[harmonic transition-state theory on rev-vdW-DF2] the reaction HCHO* → CH2* + O* on Ir(111) (remark: this method missed its lab check on barriers): base-10 logarithm of the forward reaction rate constant in s⁻¹ at 200 °C = 3.4, base-10 logarithm of the forward reaction rate constant in s⁻¹ at 300 °C = 5.2, base-10 logarithm of the forward reaction rate constant in s⁻¹ at 400 °C = 6.4, log10 of the backward rate constant in site⁻¹ s⁻¹ at 300 °C and unit coverages = 2.9, log10 of the reactive uptake coefficient per gas-surface collision at T = 300 °C = -3.6
[r²SCAN+rVV10] m-Hf0.5Zr0.5O2 (space group P21/c) with substitutional La at 6.25% and Si at 3.12% of cation sites plus charge-compensating vacancies at 1.56% of O sites, fully relaxed, single Zr15Hf14La2SiO63 SQS (remark: not checked against measurements): Hill-averaged bulk modulus = 177 GPa, arithmetic mean of the Voigt and Reuss shear moduli = 80 GPa
[rev-vdW-DF2] decomposition of surface-bound COOH to surface-bound CO2 and hydrogen adatom on Mo(111) (remark: not checked against measurements): energy of reaction with all species adsorbed separately = -1.06 eV
[HSE06+rVV10 on r²SCAN+rVV10 geometries] lone lithium atom on a free-standing one-layer h-BN membrane with a 21.8° pentagon/heptagon tilt grain boundary of the B-B bonded type (remark: not checked against measurements): energy barrier for penetration through the sheet from above, measured from the landing site = 2.59 eV, through-layer migration barrier for an atom landing on the lower face, relative to its landing site = 2.32 eV